DFT results

Compound	Space group	Case	Theory	Remark	Result
V2P3O10	P21/m	-	r2SCAN+rVV10, with faces that a learned potential relaxed and DFT didn't	-	E_f (5 nm NP, from slabs relaxed by MLIP, not DFT) -2.386 eV/atom
TiSeS	P2₁/m, #11	-	r2SCAN+D4	-	magnetic moment per atom 0.00 μB per atom
Ba2Y2O5	C2/m	Sr on Y's site	the study of a defect (r2SCAN, against HSE06's band edges, with one trapped carrier's self-interaction removed)	-	defect formation energy E_f (EF at midgap, most favorable chemical potentials) -0.26 eV
Cu₃Ga	P6₃/mmc, #194	(0001) facet	r2SCAN	-	electron work function 4.87 eV
Fe₃Pt₄Cu	P4/mmm, #123	-	r2SCAN	-	D_calc 15.18 g/cm3; energy above the lowest-energy combination of other phases 14 meV atom⁻¹; atomization energy per atom 5.40 eV/atom; electronic density of states at the Fermi level N(EF) 0.51 per eV per atom
LaSbO₄ (lanthanum orthoantimonate)	P2₁/c, #14	(001) facet	r2SCAN	-	specific surface energy 1.19 J m-2
delta-strontium metasilicate	-	-	r2SCAN	-	high-frequency dielectric constant ε∞ (r2SCAN) 2.73
ZrVO₄	P2/c, #13	(010) facet	r2SCAN+U	-	IP 6.17 eV
Zr₃WN₆	Cmc2₁, #36	-	r2SCAN	-	G 81 GPa; modulus of elasticity 213 GPa
GeSi₂O₆	C2/c, #15	point defect V_Ge (q = 0)	r2SCAN	-	change in net spin moment caused by a single vacancy 0.00 μ_B
Sr₂RhTaO₆	I4/m, #87	-	r2SCANh	-	heat of formation -2.78 eV/atom
CdSnSbAs	I2₁2₁2₁, #24	-	r2SCAN+rVV10	-	D_calc 5.71 g/cm3; energy above the lowest-energy combination of other phases 21 meV atom⁻¹; atomization energy per atom 2.76 eV/atom; electronic density of states at the Fermi level N(EF) 0.00 per eV per atom
Ir3Si2	Pnma	(210) surface	r2SCAN	perhaps lowered by a distortion	specific surface energy 1.78 J m-2
Sr₂GeTe₂Se₂	P2₁/m, #11	-	r2SCAN+rVV10	-	G 17 GPa; modulus of elasticity 44 GPa
Pb₈HfTi₁₅O₄₈	Cm, #8	-	B3LYP	-	atomic volume 12.4 Å3/atom
Y₂Cu₃	Cmcm, #63	-	r2SCAN	-	average energy of a set of vacancies 1.31 eV